DFT results

CdCa₂O₃ (101̄0) in No. 164, film thickness 5.9 Å by rSCAN -> computed smallest direct gap 2.019 eV